Simulation summary

With r2SCAN meta-GGA, we obtain for CuAuS<sub>4</sub> (P2/c) a magnitude of the Au quadrupole coupling constant of 351 MHz and a highest ν<sub>NQR</sub>(Au) of 180 MHz.
With r2SCAN meta-GGA, we obtain for Mg<sub>2</sub>IrPd (P4/mmm) a magnitude of the Ir quadrupole coupling constant of 136 MHz and a highest ν<sub>NQR</sub>(Ir) of 68.0 MHz.
With r2SCAN meta-GGA, we obtain for MoRh<sub>4</sub>Ir (Cmmm) a magnitude of the Ir quadrupole coupling constant of 103 MHz and a highest ν<sub>NQR</sub>(Ir) of 54.2 MHz.
Calculations on SrLa<sub>2</sub>P (R-3m) with r2SCAN+rVV10 yield a magnitude of the La quadrupole coupling constant of 1.62 MHz, a highest ν<sub>NQR</sub>(La) of 0.346 MHz, an electric field gradient V<sub>zz</sub> at P of 0.44 ×10²¹ V/m² and a η<sub>Q</sub>(P) of 0.00.
With r2SCAN meta-GGA, we obtain for SrHgCdF<sub>6</sub> (P-31c) a magnitude of the Hg quadrupole coupling constant of 96.0 MHz and a highest ν<sub>NQR</sub>(Hg) of 48.0 MHz.
Calculations on CaIrPtAl<sub>2</sub> (P4/nmm) with r2SCAN meta-GGA yield a magnitude of the Ir quadrupole coupling constant of 607 MHz, a highest ν<sub>NQR</sub>(Ir) of 303 MHz, an electric field gradient V<sub>zz</sub> at Pt of -5.13 ×10²¹ V/m² and a η<sub>Q</sub>(Pt) of 0.00.
With r2SCAN meta-GGA, we obtain for Tl<sub>3</sub>Ca<sub>2</sub>HgF<sub>9</sub> (P-3m1) a magnitude of the Hg quadrupole coupling constant of 30.7 MHz and a highest ν<sub>NQR</sub>(Hg) of 15.3 MHz.
Calculations on the cesium gold bromide CsAuBr6 (P-1) with r2SCAN+rVV10 yield a magnitude of the Au quadrupole coupling constant of 62.7 MHz and a highest ν<sub>NQR</sub>(Au) of 31.5 MHz.
With r2SCAN meta-GGA, we obtain for Mn<sub>2</sub>AuGa (P4/mmm) a magnitude of the Au quadrupole coupling constant of 37.6 MHz and a highest ν<sub>NQR</sub>(Au) of 18.9 MHz.
With r2SCAN meta-GGA, we obtain for SrIr<sub>4</sub>Ge<sub>6</sub> (I-42m) a magnitude of the Ir quadrupole coupling constant of 230 MHz and a highest ν<sub>NQR</sub>(Ir) of 115 MHz.
With r2SCAN meta-GGA, we obtain for InHfIrO<sub>6</sub> (P4<sub>2</sub>nm) a magnitude of the Hf quadrupole coupling constant of 1541 MHz, a highest ν<sub>NQR</sub>(Hf) of 329 MHz, an electric field gradient V<sub>zz</sub> at Ir of 24.1 ×10²¹ V/m², a η<sub>Q</sub>(Ir) of 0.17, a magnitude of the Ir quadrupole coupling constant of 475 MHz and a highest ν<sub>NQR</sub>(Ir) of 239 MHz.
Calculations on SrLa<sub>2</sub>Pt (R-3m) with r2SCAN meta-GGA yield a magnitude of the La quadrupole coupling constant of 3.98 MHz, a highest ν<sub>NQR</sub>(La) of 0.852 MHz, an electric field gradient V<sub>zz</sub> at Pt of -1.59 ×10²¹ V/m² and a η<sub>Q</sub>(Pt) of 0.00.